## Si0.5Ge0.5(100)-(2×1), with one Cl on each dimer atom, etch step (*Si)2(*SiCl)GeCl + HCl(g) → (*Si)(*SiCl)GeCl2 + *SiH (HCl breaking the Ge-Si back bond), at the Ge that starts bonded to Cl at 2.16, Si at 2.40, Si at 2.41 and Si at 2.46 Å, whose 2.41 Å bond breaks, 1.22 nm² cell
transition-state theory on rev-vdW-DF2//r²SCAN+rVV10 results
remark: r2SCAN+rVV10 missed its lab check on barriers; a lower path may exist; one random arrangement of the alloy
log₁₀[r(1 Torr, 25 °C)/s⁻¹] for reaction from the gas phase (r per free site): -23.0
log₁₀[r(1 Torr, 250 °C)/s⁻¹] for reaction from the gas phase (r per free site): -11.8
log₁₀[r(1 Torr, 600 °C)/s⁻¹] for reaction from the gas phase (r per free site): -5.8
log base 10 of the per-second reaction rate constant of the adsorbed species at 25 °C: -16.4

## amorphous In-Ga-O with In:Ga = 1:2, O atom (neighbours Ga at 2.09 Å (which has 5 O), In at 2.15 Å (5 O), In at 2.18 Å (6 O), In at 2.23 Å (6 O); 2.95 Å from the defect) at interstitial H (charge -1; as H on metal; nearest metals In at 1.9 Å, In at 2.0 Å, Ga at 3.2 Å, Ga at 3.2 Å and In at 3.5 Å)
r²SCAN ΔSCF results
remark: not checked against measurements; a learned potential made the glass; usually not the lowest form at this charge; includes a lasting rearrangement of the glass; without the cell's charged background, about 0.2 eV higher per unit of positive charge
O 1s chemical shift in binding energy, referenced to the average of all O sites in the defect-free film: 0.03 eV

## monoclinic hafnium dioxide (#14), substitutional Nb on the Hf site adjacent to substitutional S on the O site, charge 0, spin 1/2, on the O site with 3 Hf at a mean 2.08 Å, about C1 symmetry, nucleus: Hf with 7 O at 2.04 to 2.23 Å, 3.49 Å from the atom with the most spin
DD-PBE0 on HSE06 geometries results
spin density integrated over the atom's Voronoi cell: 0.004 electrons

## wurtzite aluminium nitride (#186), substitutional Cr on the Al site, net spin 3 μB at charge 0 and 4 μB at charge -1
HSE06 results
remark: such barriers missed their lab check, and real ones can be far lower
classical barrier for electron capture at charge state 0 (configuration-coordinate diagram): 0.48 eV
Marcus barrier for electron capture in charge state 0: 0.44 eV
Marcus barrier for valence-band hole capture by the -1 charge state: 2.39 eV

## α-quartz silicon dioxide, substitutional Al on the Si site adjacent to a Li interstitial defect, charge -1, spin 1/2, about C1 symmetry, nucleus: O with 2 Si at 1.60 to 1.63 Å, 3.34 Å from the atom with the most spin
HSE06 results
remark: this charge is never the stable one
PAW-sphere p spin population of the atom: 0.019 electrons

## fluorine-passivated β-Ga2O3(010) with 11.6 fluorine atoms per nm², reaction Ga(CF3COO)3* → Ga vacancy + Ga(CF3COO)3(g) at a top Ga atom (originally bonded to 3 F and 2 O), 1.37 nm² cell
rev-vdW-DF2//r²SCAN+rVV10 results
remark: not checked against measurements; a state may be metastable; the surface is metastable, as it has a lower form
E_des(etch product): 4.29 eV

## the intermediate in the aqueous cleavage of the Si-O bond of Si(OSiH3)(OH)2-OH (a cluster model of SiO2) by HO2⁻ (keeping its O-O bond), 3 further explicit waters, etchant at 1 mol/L, associative path; at this point: adduct
ωB97M-V/SMD//B3LYP-D4 results
WBI(Si–O_leaving): 0.69
partial charge on the central Si from IAO population analysis: 1.85 e
IAO charge on the leaving O: -0.92 e

## corundum (aluminium oxide), substitutional C on the Al site adjacent to substitutional La on the Al site, charge -1, C1 symmetry, local vibrational mode: the highest of 2
HSE06 at r²SCAN's lattice results
remark: its lab check passed, but had no case like this
harmonic wavenumber: 1188 cm⁻¹

## bare MgO(100), ordered monolayer of the amine C6H7N (R-NH2 → RNH2*, R = phenyl)
BEEF-vdW on rev-vdW-DF2 geometries results
remark: this kind of calculation missed its lab check; at one density or more, not every molecule is bonded to the surface
packing density with the lowest energy per molecule among 3.25, 3.79 and 4.55: 3.25 molecules/nm²

## splitting of surface-bound SiF2CH3 into surface-bound SiFCH3 and one fluorine adatom on the nickel/silicon-terminated (010) face of NiSi (b the shortest axis, c the longest)
RPBE//rev-vdW-DF2 results
remark: not checked against measurements
surface reaction energy ΔE, each adsorbate in its own cell: -0.31 eV

## fully strained Si0.5Ge0.5 on Si(001), interstitial H (charge -1; 7.5 Å into the Si0.5Ge0.5 from the interface; nearest its centre are H at 0.0 Å, Si at 1.6 Å and Si at 2.3 Å) in a stack
PBEsol on HSE06 geometries results
remark: atoms' shifts narrowly missed their lab check; one small model of the interface
average initial-state Si 2p BE shift due to the defect for 2 atoms 4.4 Å from its center: -0.23 eV
initial-state shift in the 2p binding energy of one germanium atom caused by the defect centered 4.5 Å away: -0.17 eV

## the reaction CoCp(CO)2* → Co(CO)2* + (Cp)* on Co/Si-terminated CoSi(100) precovered with 1.9 (Cp) per nm², 1.56 nm² cell
harmonic transition-state theory on optB88-vdW//rev-vdW-DF2 results
remark: the same calculation in rev-vdW-DF2 missed its lab check on clean surfaces' barriers; an adsorbed state may be short-lived; the barrier may be far too high, as the path may not begin at the reactant's lowest pose; may be too fast, as any rise to the separated fragments isn't counted
log10 kf(200 °C) in s⁻¹: 7.4
log10 kf(300 °C) in s⁻¹: 8.6
log10 kf(400 °C) in s⁻¹: 9.4

## zinc blende ZnSe (#216), O interstitial defect, with the pure elements as reservoirs
HSE06 results
remark: a lower state may be missing; not checked against measurements
defect formation energy at the valence band maximum (q = +1): 0.37 eV

## silver in place of an titanium atom in amorphous TiSi, mean over sites
r²SCAN results
remark: not checked against measurements; a learned potential made the glass; some hops differ from the host atom's; only 2 sites gave a value; sites were chosen for an easy hop of the host's atom
dopant–vacancy pair binding energy, adjacent Ti vacancy, positive if attractive: 0.24 eV

## F dopant at the O site of amorphous In-Ga-O with cation ratio In:Ga = 3:1, at an O site originally bonded to Ga at 1.81 Å, Ga at 1.99 Å, In at 2.10 Å
HSE06 results
remark: a learned potential made the glass; not checked against measurements; one site in one model
Fermi level, counted upwards from the conduction band minimum, at which the ion takes two electrons and parts into a neutral O vacancy and a distant ion (charge +1): 0.80 eV

## amorphous Ga-Zn oxide (Ga:Zn = 1:2), O atom (bonded to 3 Ga; 3.63 Å from the defect) at an O vacancy holding two H (charge +2; as one H on metal and a hydroxyl; the missing O was bonded to 4 Zn; nearest metals Zn at 1.8 Å, Zn at 1.9 Å, Zn at 2.1 Å, Zn at 2.4 Å and Zn at 3.4 Å)
r²SCAN results
remark: such values missed their lab check; a learned potential made the glass
C_Q (e²qQ/h) of ¹⁷O: 5.88 MHz
asymmetry parameter η of the electric field gradient tensor: 0.22

## indiffusion of atomic oxygen at the cobalt/silicon-terminated CoSi2(110) surface, the most weakly bound atom of an adsorbed layer of 4.9 O atoms/nm² (4 per cell), with the others left on the surface, from its most stable site up to 2.15 Å deep to that 2.15 to 4.3 Å deep
BEEF-vdW on rescaled rev-vdW-DF2 geometries results
remark: not checked against measurements; a whole plane shifted sideways, so it may depend on the slab's size; not the effective barrier, as the route passes a lower minimum that would trap the atom
transition-state energy relative to the initial state, excluding zero-point energy: 0.66 eV

## gaseous SiHEt, name: ethylhydridosilicon
binary-encounter-Bethe (BEB) theory on G0W0 levels//ωB97X-D3(BJ) results
remark: not checked against measurements
electron energy at which the ionization cross section peaks: 62 eV

## lone Ni adatom on 1.5% biaxially compressed Rh(111)
transition-state theory on PBEsol results
remark: not checked against measurements; functionals disagree on its spin
adatom hop rate per path along the easy diffusion direction at 25 °C: 6.6e+09 s⁻¹
adatom hop rate per path along the easy diffusion direction at 100 °C: 2.1e+10 s⁻¹
adatom hop rate per path along the easy diffusion direction at 250 °C: 8.3e+10 s⁻¹

## 2H-MoS2 (P63/mmc) with a substitutional W_Mo density of 7.7×10²⁰ cm⁻³ (4.17% of the Mo sublattice), bulk layered crystal, periodic array of neutral dopants, at the undoped r2SCAN+rVV10 lattice, no spin-orbit coupling
HSE06 on r²SCAN+rVV10 geometries results
remark: not checked against measurements
doping-induced valence band edge shift (aligned at the host cores): 0.002 eV
spectral weight PKm(k) of the valence band edge state: 100 %
W-projected weight of the valence-band edge: 2.1 %
host-core-aligned shift of the conduction band minimum (CBM) with doping: 0.003 eV
CBM spectral weight: 94 %
W-projected weight of the conduction-band edge: 0.9 %

## solid Yb(C11H24N3)(C5H5)2 (C11H24N3 has SMILES CC(C)[N-]C(=NC(C)(C)C)NC(C)C), molecular crystal, space group Pbca, 8 formula units per primitive cell
r²SCAN+rVV10//rev-vdW-DF2 results
remark: the same calculation in rev-vdW-DF2 missed its lab check on differences between like compounds
electronic sublimation energy (no vibrational corrections): 143.4 kJ/mol
ΔH_sub(298 K) estimated as ΔE_static − 2RT: 138.4 kJ/mol

## H-containing amorphous SiOCN (11 at.% H, simulated as Si40O40N18C10H14), reaction Si-C + HCl → Si-Cl + H-C of one molecule with one Si-C bond, at one 1.88 Å bond picked as typical, with the attacked Si bonded to 2 O, 1 N and 1 C, and the leaving C to 4 Si at angles of 105°, 111° and 122° to the bond
PBE0-D3(BJ) on r²SCAN+rVV10 geometries results
remark: the same calculation in r2SCAN+rVV10 missed its lab check on reaction energies; the glass is a bond-switching model
reaction energy ΔE referenced to the isolated molecule and the bare glass, negative if favorable: 0.36 eV

## Ta (Im-3m), kink in the step along [001] on the (110) surface, unreconstructed, from the vicinal (10 5 -1) surface with kinks 8.2 Å apart and terraces 7.0 Å wide
r²SCAN+rVV10 on rescaled PBEsol geometries results
remark: this method missed its lab check
formation energy per kink: 301 meV
average thermal kink spacing estimated at 25 °C for non-interacting kinks: 20000 nm
average thermal kink spacing estimated at 200 °C for non-interacting kinks: 270 nm
average thermal kink spacing estimated at 400 °C for non-interacting kinks: 30 nm

## an O vacancy near the interface of amorphous SiO2 on β-Ga2O3(-201), 3.1 Å into the amorphous SiO2 from interface 2, at a site bonded to 2 Si, Fermi level at the VBM of β-Ga2O3, against O2 molecules
HSE06 results
remark: one site in one model; not converged with the cell's size; not checked against measurements
E^f (q = +1): 3.57 eV